Computed values

| compound | space group | system | method | result |
|---|---|---|---|---|
| Sc2BC2 | I4/mmm | substitutional Ti on the Sc site, 1 out of 10 | AM05 | electronic density of states near the Fermi level (within about 0.4 eV) 0.352 states/eV per atom |
| ordered AlSe0.5S0.5 | - | freestanding sheet | PBEsol | electron affinity 4.07 eV |